Calculated properties

PET-OMat-S (machine-learned potential) predicts that Fe5Al4Si (P4/mmm) (+3% biaxial strain in the (110) plane, other dimensions held) (remark: without LO-TO splitting) has a highest zone-center phonon frequency of 325 cm⁻¹. PBE0-1/3 gives SrSnSO6 (P312) a bulk modulus of 123 GPa. DFT-HSE06 gives Sn$_2$Ge$_7$Si$_3$ (P3m1, trigonal) (strained +3% in shear between [1-100] and [11-20]) a theoretical smallest direct gap of 0.163 eV. PET-MAD-S 1.6 (machine-learned potential) predicts that KLa$_2$NbO$_6$ (C2/m, monoclinic) (under biaxial strain of +2% in the (001) plane, other dimensions fixed) has an energy relative to the unstrained cell of 8.638 meV/atom and a mean in-plane stress, positive in tension of 4.155 GPa. DFT-HSE06 predicts that TaMoW6 (Cmmm) has a theoretical band gap of 0.00 eV. MACE-MPA-0 (machine-learned potential) gives LaNi$_4$Ge (Cmmm, orthorhombic) a volume of 14.9 Å³ per atom. DFT-PBEsol predicts that Ca$_2$Os$_2$Ge$_2$C (C2/m, monoclinic) (remark: without LO-TO splitting) has a highest zone-center phonon frequency of 946 cm⁻¹. PET-OMAD-S (machine-learned potential) predicts that TiTa2Nb2 (C2/m) has a bulk modulus of 148 GPa. DFT (LDA) predicts that Rb2LiTlI4 (P2/m) (remark: without LO-TO splitting) has a highest zone-center phonon frequency of 154 cm⁻¹. rev-vdW-DF2 gives HfTaAl$_2$ (Cmmm, orthorhombic) (remark: doubtful: it includes the strain energy of another functional's geometry) a formation energy of -0.26 eV per atom. PET-OMat-S (machine-learned potential) gives Pb$_4$CdSe$_2$Te$_3$ (R3m, rhombohedral) a bulk modulus of 42 GPa. DFT-r2SCAN predicts that WAs$_2$ (C2/m, monoclinic) has a shortest distance from W to its first shell of neighbours of 2.583 Å and a longest distance from W to its first shell of neighbours of 3.349 Å. DFT-HSE06 predicts that BaSr5SSe3Te2 (Cm) has a theoretical band gap of 2.61 eV. DFT-PBEsol gives pyrochlore Sc$_2$Si$_2$O$_7$ ((111) plane strained biaxially by -2%) (remark: without LO-TO splitting) a highest zone-center phonon frequency of 917 cm⁻¹. DFT (LDA) predicts that Ba$_2$SrZn$_2$ (P-3m1, trigonal) has a formation energy of 0.12 eV per atom. DFT-PBEsol predicts that HfGe$_2$ (Cmcm, orthorhombic) ((010) plane strained biaxially by -4.5%) has a lowest optical phonon at the zone centre (negative if imaginary) of 83.50 cm⁻¹. r²SCAN+rVV10 gives CaTlSeCl (R3m, rhombohedral) (remark: without LO-TO splitting) a highest zone-center phonon frequency of 227 cm⁻¹. rev-vdW-DF2 gives SrZn2InGa (I4mm) a theoretical band gap of 0.00 eV. HSEsol gives ZrNiAgAl (P-6m2, hexagonal) a theoretical band gap of 0.00 eV. PET-OMAD-S (machine-learned potential) gives Cs$_2$AgRhCl$_6$ (P-3m1, trigonal) (remark: without LO-TO splitting) a highest zone-center phonon frequency of 311 cm⁻¹. HSE06+D3(BJ) gives ScSbSeTe$_2$ (C2/m, monoclinic) a theoretical band gap of 0.98 eV. DFT (LDA) gives BaRu$_2$S$_4$O$_2$ (C2, monoclinic) a theoretical band gap of 0.00 eV. BEEF-vdW gives Hg$_4$Se$_2$STe (Amm2, orthorhombic) a highest zone-centre vibration of the computed cell of 202.1 cm⁻¹ and an energy of mixing from Hg4S3Te and Hg4Se3Te in the Amm2 structure of 4.202 meV/atom. r²SCAN+D3(BJ) predicts that InGa3Te3S (P3m1) (-1% biaxial strain in the (0001) plane) has an energy relative to the unstrained cell of 1.823 meV/atom and a mean in-plane stress, positive in tension of -1.010 GPa.